corundum (Al2O3), aluminum-site yttrium complexed with aluminum-site zinc (Y_Al–Zn_Al), charge +2, spin 3/2, about C1 symmetry, nucleus: Al with 6 O at 1.83 to 2.00 Å, 1.91 Å from the atom with the most spin / r²SCAN on HSE06 geometries (remark: the ground state is unsure; the isotropic part lacks core polarization) / ²⁷Al Fermi contact coupling A_iso: -7.15 MHz / axial part b of the aluminum-27 hyperfine interaction (A∥ = A_iso + 2b): 0.29 MHz